DFT results

Q: What does PBEsol give for Mn2FeCo (space group P4mm)?
A: The magnetization M is 1.69 μ_B/atom.